Simulation summary

Tl<sub>3</sub>AsSeS<sub>2</sub> (Cm); MACE-MPA-0 (machine-learned potential); elastic Debye temperature θ<sub>D</sub>: 82.54 K
Si<sub>2</sub>CGe(11-20) (P3m1), 3.5 Å thick film; PET-OMAD-S (machine-learned potential); surface formation energy: 0.6 J/m^2
BiSb3Se3Te3 (Cm), sheet, 1 layer; HSE06@PBE (remark: doubtful); electron affinity (EA): 4.1 eV
Ti2NbN3 (I4/mmm), Bi substituting for Nb, 1 in 5; MACE-MPA-0 (machine-learned potential); substitutional energy: 6.9 eV